## Pt3MnO8 (space group No. 12), +0.75% equibiaxial strain in (001)
DFT-PBE results
largest on-site spin moment: 2.715 Bohr magnetons
E_strained − E_unstrained: 1.001 meV per atom
average of the two in-plane principal stresses (tension taken as positive): 1.933 GPa

## Nb2CN (space group No. 164), +1% equibiaxial strain in (0001)
DFT-PBEsol results
average volume per atom: 10.8 Å^3/atom

## B5NP4 (space group No. 8), [010] axis strained uniaxially by -1%
DFT-PBEsol results
lattice parameter a: 10.21 Å
lattice constant b: 3.055 Å
c: 7.551 Å
mass density: 3.110 g/cm^3
⟨d_NN⟩: 1.805 Å
shortest P–X distance (X in the first shell): 1.906 Å

## HfZr2Se6, sheet
BLYP results
ionization potential: 5.19 eV

## Sn4SiGe3N8 (space group No. 1), keeping the Zn4SiGe3N8 lattice
mBJ results
computed electronic band gap: 0.81 eV

## Ni3Ir3FeGe (space group No. 99)
DFT-PBEsol results
remark: not the ground state
N(E) within ~0.2 eV of E_F: 1.034 states/eV per atom
spin polarisation in the vicinity of the Fermi level: 1.16 %
largest on-site spin moment: 2.515 Bohr magnetons

## Ni5Co6Rh (space group No. 156), [0001] axis strained uniaxially by +0.8%
DFT-PBE results
average volume per atom: 11.3 Å^3/atom

## Mo2W2ScHf (space group No. 44)
PET-MAD-S 1.6 (machine-learned potential) results
K_0: 164 GPa

## In4As3P (space group P-43m), +2.4% biaxial strain in the (001) plane, other dimensions held
PET-OMat-S (machine-learned potential) results
E_strained − E_unstrained: 11.02 meV per atom
average of the two in-plane principal stresses (tension taken as positive): 2.421 GPa

## LaFeGe3 (space group I4mm)
rSCAN results
N(E) within ~0.2 eV of E_F: 0.478 states/eV per atom

## AlGaAs2 (space group No. 156), keeping the GaAlP2 lattice
DFT-PBEsol results
remark: without LO-TO splitting
maximum zone-center phonon frequency (no LO-TO splitting): 409 1/cm

## NbRuPb2O6 (space group No. 87)
MACE-MPA-0 (machine-learned potential) results
average volume per atom: 13.3 Å^3/atom